Simulation summary

| Compound | Space group | System | Method | Remark | Result |
|---|---|---|---|---|---|
| Ni3CuN | Pm-3m | (100) surface, no spin | r2SCAN meta-GGA | - | surface energy 1.71 J/m² |
| Zr15MoO6N18 | R3 | - | r2SCAN meta-GGA | - | formation energy -2.13 eV per atom |
| Zr3Pt4 | R-3 | (10-10) surface | r2SCAN meta-GGA | - | work function 3.79 eV |
| AgZn2GaS4 | I-42m | - | HSE06 hybrid DFT | - | computed least direct gap 2.65 eV; computed band gap with spin-orbit coupling 2.65 eV; density 4.35 g/cm³; energy above competing phases 8 meV/atom |
| H7 Pd8 | Fm-3m | - | r2SCAN meta-GGA | - | energy above competing phases 45 meV/atom; states at Fermi level 0.23 per eV per atom |
| MnTiN2 | R-3m | - | r2SCAN meta-GGA | - | shear modulus 132 GPa; Young's modulus 329 GPa |
| Al4 Ba1 Si2 Zn1 | P4/mmm | - | r2SCAN meta-GGA | - | volume 20.9 Å³ per atom |
| C5 N10 Na12 | C2/m | - | r2SCAN meta-GGA | - | volume 14.3 Å³ per atom |
| Ti2GaN MAX phase | - | Va_Ga⁰ center, under gallium-rich conditions | r2SCAN meta-GGA | - | formation energy 2.79 eV |
| Ge8 Ni8 Th3 | I4/mmm | - | r2SCAN meta-GGA | - | density 9.64 g/cm³; energy above competing phases 66 meV/atom; cohesive energy 5.10 eV/atom; states at Fermi level 0.49 per eV per atom |
| Al10 Fe4 Ni5 | P4/m | (311) surface plane | r2SCAN meta-GGA | - | surface energy 1.94 J/m² |
| Ge1 W2 | P4/mmm | - | r2SCAN meta-GGA | - | net magnetic moment 0.00 μB per atom |
| Mn1 O16 Ti7 | P21/m | - | r2SCAN meta-GGA | - | net magnetic moment 0.00 μB per atom |
| Ga1 Mn1 N2 | I-42d | - | r2SCAN meta-GGA | the magnetic order is undecided | largest atomic moment 3.09 μB; magnetisation 0.00 T |
| Hg1 I12 Mg2 Sn3 | P-1 | In_Sn center | r2SCAN+rVV10, against HSE06's band edges | relaxed again to a c axis 9% shorter than its try's | defect's donor level, below the conduction-band bottom 0.76 eV; defect's acceptor level, above the valence-band top 1.11 eV; defect's deepest level, from the nearer band edge 0.76 eV |
| Ru3 Sb1 Sc4 Sr1 | P4/nmm | - | r2SCAN meta-GGA | - | formation energy -0.78 eV per atom |
| Bi6 O12 Ru1 | P-1 | - | r2SCAN meta-GGA | - | flatness of the equilibrium shape 1.09; share of the equilibrium shape on its main form of face 23 %; mean surface energy of the equilibrium shape 0.35 J/m² |
| Cu2 K1 O12 Rh6 | C2/m | - | r2SCAN meta-GGA | - | volume 12.9 Å³ per atom |
| Bi1 C3 Cu1 Nb4 | P3m1 | - | r2SCAN meta-GGA | - | bulk modulus 166 GPa |
| Gd1 N4 P1 Si1 | I-4 | - | r2SCAN meta-GGA | - | volume 12.2 Å³ per atom |
| GaCr8Te16 | P3m1 | - | r2SCAN+rVV10 | - | density 6.27 g/cm³; energy above competing phases 51 meV/atom; cohesive energy 3.28 eV/atom; states at Fermi level 0.35 per eV per atom |
| Li2CaMg2HfN4 | P-3m1 | - | HSE06 hybrid DFT | - | computed least direct gap 2.58 eV |
| Br1 S2 Sc1 Sn1 | Pnma | - | r2SCAN+rVV10 | - | formation energy -1.43 eV per atom |
| As11 Zr10 | P-6m2 | - | r2SCAN meta-GGA | - | formation energy -1.23 eV per atom |